Calculated properties

We ran MS0 on trigonal V5S4Se6 in P3m1, trigonal (using the Sn5S4Se6 cell parameters) and found that its density of states within about 0.4 eV of the Fermi level is 0.686 states/eV per atom, its spin polarisation near the Fermi level is 70.96 % and its largest spin moment on one atom is 1.630 μB.
We ran DFT (PBEsol) on orthorhombic URuB4 in Cmmm, orthorhombic (+2% strain applied along the [001] axis) and found that its density of states within about 0.4 eV of the Fermi level is 0.947 states/eV per atom, its energy relative to the unstrained cell is 4.567 meV/atom and its uniaxial stress, positive in tension is 7.223 GPa.
When monoclinic MoTi3S6Se2 in C2/m, monoclinic (using the MoSn3S6Se2 cell parameters) is calculated with r2SCAN meta-GGA, the density of states within about 0.4 eV of the Fermi level is 0.498 states/eV per atom.
We ran DFT (PBEsol) on tetragonal ScPtCo2 in P4/mmm, tetragonal (up-up-down-down antiferromagnetic order) and found that its density of states within about 0.4 eV of the Fermi level is 1.300 states/eV per atom, its largest spin moment on one atom is 1.162 μB and its energy relative to the parallel start is 23.53 meV per Co atom.
When tetragonal MnCoPd2Ge8 in I4mm, tetragonal is calculated with DFT (PBEsol) (remark: not the ground state), the density of states within about 0.4 eV of the Fermi level is 0.516 states/eV per atom, the spin polarisation near the Fermi level is -3.14 % and the largest spin moment on one atom is 2.193 μB.
We ran SG4 on monoclinic Sn8Ge3Si5 in Pm, monoclinic and found that its density of states within about 0.4 eV of the Fermi level is 0.133 states/eV per atom.
We ran r2SCAN meta-GGA on tetragonal Y2Cu4As5 in I4/mmm, tetragonal and found that its density of states within about 0.4 eV of the Fermi level is 0.299 states/eV per atom.
We ran r2SCAN meta-GGA on tetragonal BaCuCrAs2 in I-4m2, tetragonal (ferromagnetic alignment) and found that its density of states within about 0.4 eV of the Fermi level is 0.384 states/eV per atom, its spin polarisation near the Fermi level is 95.50 % and its largest spin moment on one atom is 3.072 μB.
We ran DFT (PBEsol) on orthorhombic MoCo3NiSi7 in Pmm2, orthorhombic and found that its density of states within about 0.4 eV of the Fermi level is 0.299 states/eV per atom.
When Fe2Se3 in R-3 (no spin) is calculated with OFR2, the density of states within about 0.4 eV of the Fermi level is 1.088 states/eV per atom.
We ran EV93 on rhombohedral SrCa2Cu9 in R-3m, rhombohedral (under biaxial strain of -1% in the (0001) plane) and found that its density of states within about 0.4 eV of the Fermi level is 0.454 states/eV per atom.
We ran vdW-DF-cx on Au3AgIn3Sb2 in C222 and found that its density of states within about 0.4 eV of the Fermi level is 0.348 states/eV per atom.